Task: estimate the GGA-PBEsol result for CdI2-type PdTe₂ ((101̄0)-plane biaxial strain: +3%, cell clamped out of plane).
Answer: density of states within about 0.2 eV of the Fermi level 0.499 states/eV per atom, mean Fermi velocity 6.060 10⁵ m/s, energy relative to the unstrained cell 17.62 meV/atom and mean in-plane stress, positive in tension 3.680 GPa

Q: What does WC give for MnPtGe in P63/mmc?
A: The density of states within about 0.2 eV of the Fermi level is 0.598 states/eV per atom, the spin polarisation near the Fermi level is -23.46 % and the largest spin moment on one atom is 3.303 μB.

Q: What does r²SCAN give for Ni₄CoAl₅ in P4/mmm, No. 123?
A: The density of states within about 0.2 eV of the Fermi level is 0.445 states/eV per atom, the shear modulus (Hill average) is 83.58 GPa, the Young's modulus (Hill average) is 217.3 GPa, the elastic constant C11 is 239.6 GPa, the elastic constant C12 is 147.6 GPa and the elastic constant C13 is 156.7 GPa.

Q: What does HSE06 give for BaMgF2 in R-3m?
A: The density of states within about 0.2 eV of the Fermi level is 0.098 states/eV per atom.

Task: estimate the r²SCAN result for Pu₂O₃ in P3̄m1, No. 164 (+1.2% axial strain in the [112̄0] direction) (remark: doubtful).
Answer: density of states within about 0.2 eV of the Fermi level 0.832 states/eV per atom and spin polarisation near the Fermi level 100 %

Task: estimate the HSE06 result for PtTaNbTe6 in Cm (-1.5% biaxial strain in the (001) plane).
Answer: density of states within about 0.2 eV of the Fermi level 0.188 states/eV per atom

Q: What does GGA-PBEsol give for TaMn₄Al₃ in P4/mmm, No. 123?
A: The density of states within about 0.2 eV of the Fermi level is 0.878 states/eV per atom, the spin polarisation near the Fermi level is -77.55 % and the largest spin moment on one atom is 1.994 μB.

Task: estimate the GGA-PBEsol result for In₂Au₂Sn₃ in I4/mmm, No. 139 (+1.5% strain along [010], no Poisson relaxation).
Answer: density of states within about 0.2 eV of the Fermi level 0.420 states/eV per atom

Task: estimate the r²SCAN result for V₈Nb in I4/mmm, No. 139.
Answer: density of states within about 0.2 eV of the Fermi level 1.552 states/eV per atom

Task: estimate the vdW-DF2 result for Rb₂Al₂PbSn in P4mm, No. 99 (+6.75% [110]/[001] shear strain) (remark: doubtful).
Answer: density of states within about 0.2 eV of the Fermi level 0.191 states/eV per atom

Q: What does GGA-PBEsol give for Pt7In3 in C2/m (at 2.5 GPa)?
A: The density of states within about 0.2 eV of the Fermi level is 0.539 states/eV per atom.

Q: What does OFR2 give for CrPdAu₆ in C2/m, No. 12?
A: The density of states within about 0.2 eV of the Fermi level is 0.404 states/eV per atom, the spin polarisation near the Fermi level is 8.50 % and the largest spin moment on one atom is 3.759 μB.

Task: estimate the r²SCAN result for Zr₂TaS₅Te in Cm, No. 8 (remark: doubtful).
Answer: density of states within about 0.2 eV of the Fermi level 0.388 states/eV per atom

Task: estimate the r2SCAN+rVV10+SOC result for Au₇Ni₂ in P3̄1m, No. 162 (-1.5% strain along [11̄00], no Poisson relaxation).
Answer: density of states within about 0.2 eV of the Fermi level 0.589 states/eV per atom

Q: What does GGA-PBEsol give for MgZrPd₂ in P4/mmm, No. 123?
A: The density of states within about 0.2 eV of the Fermi level is 0.773 states/eV per atom, the mean Fermi velocity is 3.906 10⁵ m/s and the energy relative to the Fm-3m structure is 27.15 meV/atom.

Q: What does HSE06 give for Ni₂In₃Bi in Fmm2, No. 42 (constrained to the Ag₂In₃Bi lattice) (remark: doubtful: this method may have relaxed the cell to another structure than the given one)?
A: The density of states within about 0.2 eV of the Fermi level is 0.433 states/eV per atom.